{"compound": "Mg2Ag2AsP", "space_group": "P4mm, no. 99", "system": "1/1 superlattice", "method": "PET-OMAD-S (machine-learned potential)", "VRH shear modulus G [GPa]": 29.68, "E_VRH [GPa]": 78.83, "maximum zone-centre vibrational frequency of the computational cell [cm⁻¹]": 288.0, "Poisson's ratio (Hill)": 0.328, "polycrystalline P-wave velocity [km/s]": 4.508, "transverse sound velocity v_t of the polycrystalline aggregate [km/s]": 2.280}
{"compound": "ordered Al0.5Ga0.5N", "space_group": "P3m1, no. 156", "system": "3/3 superlattice", "method": "DFT (PBEsol)", "VRH shear modulus G [GPa]": 112.4, "E_VRH [GPa]": 282.9, "Poisson's ratio (Hill)": 0.259, "theoretical Vickers hardness (H_v, empirical model) [GPa]": 16.97, "polycrystalline P-wave velocity [km/s]": 8.533, "transverse sound velocity v_t of the polycrystalline aggregate [km/s]": 4.870}
{"compound": "ZrScCu4Ag6", "space_group": "Pmn2_1, no. 31", "system": "2/2 superlattice", "method": "MACE-MPA-0 (machine-learned potential)", "VRH shear modulus G [GPa]": 43.74, "E_VRH [GPa]": 115.2, "Poisson's ratio (Hill)": 0.317, "polycrystalline P-wave velocity [km/s]": 4.351, "transverse sound velocity v_t of the polycrystalline aggregate [km/s]": 2.253, "Θ_D (elastic) [K]": 294.0}
{"compound": "RbAlAs", "space_group": "C2/m", "method": "PET-OMat-S+D3(BJ) (machine-learned potential)", "VRH shear modulus G [GPa]": 19.23, "E_VRH [GPa]": 47.80, "maximum zone-centre vibrational frequency of the computational cell [cm⁻¹]": 321.1, "Poisson's ratio (Hill)": 0.243, "polycrystalline P-wave velocity [km/s]": 3.843, "transverse sound velocity v_t of the polycrystalline aggregate [km/s]": 2.239}